Simulation summary

Task: estimate the DFT (PBEsol) result for P_N (next to 1 Ti and 5 Zr) in Zr₃TiN₄ (zirconium titanium nitride) (I4/mmm, no. 139) (1 out of 16).
Answer: ΔE_sub 3.67 eV

Task: estimate the rev-vdW-DF2 result for Rb₂NbBr₄I₂ (I4/mmm, no. 139) (remark: doubtful: a missing or small moment may come from starting with too little spin, or none).
Answer: density of states within about 0.4 eV of the Fermi energy 0.769 states/eV per atom

Q: What does PET-MAD-S 1.6 (machine-learned potential) give for the (100) surface of Y2Pd2Cu3 (C2/m) (4.4 Å film)?
A: The E_surf is 1.30 J m-2.

Task: estimate the DFT (r2SCAN) result for Ta_Ti (site 2 of 2) in La₄Ti₃O₁₂ (lanthanum titanium oxide) (R3̄, no. 148) (1 out of 6).
Answer: ΔE_sub 1.44 eV